Calculated properties

Au4 Nb1 (101) (I4/mmm, tetragonal), film 8.6 angstroms in thickness by HSE06 hybrid DFT -> mean density of states in a window of roughly ±0.2 eV centred on EF 0.415 states/eV per atom
MgMnP (P4/nmm), (100) surface, 3.7 Å film by r2SCAN+SOC -> mean density of states in a window of roughly ±0.2 eV centred on EF 0.163 states/eV per atom, highest spin moment of any atom 4.006 μB, maximum on-site orbital magnetic moment (absolute value) 0.008 μB
La2 Ni1 Y1 (110) (P4mm, tetragonal), film 9.8 angstroms in thickness by DFT (PBEsol) (remark: doubtful) -> mean density of states in a window of roughly ±0.2 eV centred on EF 1.131 states/eV per atom
C1 Hf2 N3 Nb2 (110) (P2/m, monoclinic), film 8.0 angstroms in thickness by DFT (PBEsol) -> mean density of states in a window of roughly ±0.2 eV centred on EF 0.375 states/eV per atom
S4 V1 W1 (Pmma, orthorhombic), 2D form, 2-layer by r2SCAN meta-GGA -> mean density of states in a window of roughly ±0.2 eV centred on EF 0.448 states/eV per atom
As2 Cs1 Ru2 (101) (I4/mmm, tetragonal), film 15.5 angstroms in thickness by DFT (PBEsol) -> mean density of states in a window of roughly ±0.2 eV centred on EF 0.721 states/eV per atom
La1 Mg2 Pt1 (Cmcm, orthorhombic) by mBEEF -> mean density of states in a window of roughly ±0.2 eV centred on EF 0.545 states/eV per atom
Ca2 Ga2 Mg2 Sr1 (11-20) (R-3m, rhombohedral), film 12.1 angstroms in thickness by r2SCAN meta-GGA -> mean density of states in a window of roughly ±0.2 eV centred on EF 0.567 states/eV per atom